Calculated properties

With HSE06 hybrid DFT, we obtain for a vacancy–scandium defect pair (V_N–Sc_Al) in wurtzite aluminum nitride (No. 186) (charge -1, spin 1, about Cs symmetry, nucleus: Al with 3 N at 1.92 to 1.94 Å, 2.87 Å from the atom with the most spin, mean of 2 alike) (remark: the isotropic part lacks core polarization) an isotropic ²⁷Al hyperfine coupling a of 131 MHz and an axial ²⁷Al hyperfine coupling b (A∥ = a + 2b) of 8.94 MHz.

With HSE06 on r2SCAN geometries, we obtain for Sn replacing Ga at an edge-type threading dislocation with an a-type Burgers vector in GaN (gallium nitride) (No. 186) (Burgers vector 1/3⟨11-20⟩, line along [0001], glide plane (1-100), core structure: 8 ring, one defect per 10.4 Å of line) (remark: not checked against measurements) a most stable charge state (at the core, Fermi level at mid-gap) of 1 e, a most stable charge state (in the bulk, Fermi level at mid-gap) of 1 e and a transition level above the bulk valence band (+1/-1, at the core) of 1.99 eV.

With r2SCAN on r2SCAN+rVV10 geometries, we obtain for a surface Pd atom (bonded to 9 Pd, and to Cl of the adsorbate; level with the adsorbate-free surface's top heavy atom; one of 2 alike) beside reacted HCl (split into Cl (on Pd) and H (on Pd)) on adsorbate-free Pd (111) facet (coverage 0.95 per nm²) (remark: other products may be lower) a Bader charge of Pd (ground state) of 0.09 e, a Bader charge of Pd (with the core hole, counting its charge) of 0.25 e and a range of the initial-state Pd 3d5/2 shifts over the like atoms (highest less lowest) of 0.09 eV.

Calculations on a bilayer of SnSSe (S-Sn-Se from the bottom) in AbC BaC stacking (sites lettered from the bottom, anions in capitals) with r2SCAN+rVV10 (remark: not checked against measurements) yield a valence band maximum relative to the vacuum above (at 0.04 of the way from Γ to M) of -6.158 eV, a share of the valence band maximum on layer 1 from the bottom of 99 %, a share of the valence band maximum on layer 2 from the bottom of 1 %, a conduction band minimum relative to the vacuum above (at M) of -5.077 eV, a share of the conduction band minimum on layer 1 from the bottom of 18 % and a share of the conduction band minimum on layer 2 from the bottom of 82 %.

With HISS, we obtain for N on O's site with added H near the interface of amorphous Al2O3 on amorphous InGaZnO4 (2.7 Å into the amorphous InGaZnO4 from interface 2) (remark: one site in one model; includes a wider rearrangement of the stack; the passivant doesn't stay bonded at the defect; an unsure charge correction; its depth differs with its charge; not checked against measurements) a binding energy (positive if bound) relative to a free H atom (charge +2 before and after) of 3.52 eV.

With PBEsol ΔSCF on r2SCAN+rVV10 geometries, we obtain for a C atom (bonded to 2 H, C and S) of intact adsorbed EtSH on pristine Si0.5Ge0.5(100) with buckled dimers in a p(2×2) arrangement (coverage 0.82 per nm²) (remark: not checked against measurements; one random arrangement of the alloy; less sure, as electrons probably drifted into a level that the hole pulls down) a core-level C 1s binding-energy shift (relative to C bonded to 2 H, C and S in gaseous EtSH) of -1.04 eV.

Calculations on cyclo[C(CH2CH3)(SiH2)CHCHCHCH]* + * → cyclo[C(CH2CH3)(SiH)CHCHCHCH]* + H* on CoSi2(110) (Co/Si-terminated) with rev-vdW-DF2 (remark: this method missed its lab check; no saddle was found on the path) yield an energy of the proposed path's top above the adsorbed reactant of 0.12 eV.

Calculations on a Zn atom (bonded to 4 O; 3.48 Å from the defect) at interstitial H (charge +1; as a hydroxyl; nearest metals Zn at 2.3 Å, Zn at 2.4 Å, Zn at 2.5 Å, Ga at 2.8 Å and Zn at 2.8 Å) in amorphous oxide with a metal composition of In:Ga:Zn = 1:3:6 with r2SCAN meta-GGA (remark: such values missed their lab check; a learned potential made the glass) yield a quadrupole coupling C_Q of ⁶⁷Zn of 16.5 MHz and a field-gradient asymmetry η of 0.15.

Calculations on a sulfur–phosphorus defect pair (S_P–P_In) in cubic indium phosphide (No. 216) (charge +1, C3v symmetry, local vibrational mode: the highest of 6 found about its light atoms, 2-fold degenerate) with HSE06 at r2SCAN's lattice (remark: further local modes may be missing) yield a harmonic wavenumber (64-site cell, one k-point) of 405 cm-1.

With RPBE on rescaled r2SCAN geometries, we obtain for a suspended (001)-oriented film, 1.14 nm in thickness, of TaP (tantalum phosphide) (No. 109) (8 atomic layers, unlike faces with the top one Ta-terminated, with 9 O atoms/nm² adsorbed in an ordered layer on the top face) (remark: not checked against measurements) an adsorption energy per O atom (against ½ O2, negative if bound, without zero-point energy) of -4.23 eV.

Calculations on a zirconium–hafnium defect pair (Zr_Al–Hf_Al) in corundum (alumina) (charge +1, spin 1/2, about C3 symmetry, nucleus: O with 3 Al at 1.85 to 2.01 Å and 1 Hf at 2.00 Å, 4.04 Å from the atom with the most spin, mean of 3 alike) with PBEsol on HSE06 geometries yield an isotropic ¹⁷O hyperfine coupling a of -0.49 MHz, an axial ¹⁷O hyperfine coupling b (A∥ = a + 2b) of -1.79 MHz and a net spin on the atom (in its Voronoi cell) of 0.016 electrons.

With r2SCAN-D4//ωB97X-D3(BJ), we obtain for the gas-phase dissociation PtF(acac) → PtF + acac (acac: acetylacetonato) (remark: not checked against measurements) a bond dissociation energy at 0 K of 4.18 eV.

Calculations on an O atom (bonded to 2 Ga and 1 Zn; 3.06 Å from the defect) at interstitial H (charge -1; as H on metal; nearest metals Zn at 1.6 Å, Zn at 1.7 Å, Zn at 2.9 Å, Zn at 3.1 Å and Ga at 3.2 Å) in amorphous Ga-Zn oxide (Ga:Zn = 1:2) with r2SCAN meta-GGA (remark: not checked against measurements; a learned potential made the glass; usually not the lowest form at this charge; without the cell's charged background, about 0.2 eV higher per unit of positive charge; with the core hole its sign may differ) yield an initial-state O 1s binding-energy shift (relative to its element's mean in the defect-free film) of -0.21 eV and an initial-state O 1s binding-energy shift (relative to the same atom without the defect) of -0.07 eV.

Calculations on near-interfacial V_O in an amorphous La2O3/SiO2 bilayer, both layers amorphous (1.6 Å into the amorphous SiO2 from interface 1, at a site bonded to 2 Si) with HSE06 hybrid DFT (remark: one site in one model; shallow levels aren't counted; the defect moves or rebonds away from this site) yield a stable charge with the Fermi level at the VBM of amorphous La2O3 of 2 e and a stable charge with the Fermi level at the CBM of amorphous La2O3 of 0.00 e.

With r2SCAN+rVV10, we obtain for a lone Sb adatom on stepped Au(111) at the B step (triangular microfacet) (remark: not checked against measurements) an adsorption energy at the step's foot, from the free atom (negative if bound) of -3.718 eV.

Calculations on the reactant complex for gas-phase abstraction from ZrCl4 by GeH3 to give ZrCl3 and GeH3Cl (doublet) with PW6B95-D3(BJ)//ωB97X-D3(BJ) (remark: not checked against measurements) yield an enthalpy at 298 K relative to the separated reactants of -24.9 kJ/mol.